Formula; System; Theory; Remark; Quadrupole coupling C_Q of ¹¹⁵In [MHz]; Field-gradient asymmetry η
amorphous InGaZnO4; "In atom (bonded to 5 O; 3.87 Å from the defect) at interstitial H (charge -1; as H on metal; nearest metals Ga at 1.7 Å, Zn at 1.7 Å, Ga at 3.0 Å, In at 3.3 Å and Ga at 3.4 Å)"; r2SCAN; "such values missed their lab check, which had only other elements; a learned potential made the glass; the structure isn't a minimum in HSE06; usually not the lowest form at this charge"; -234; 0.74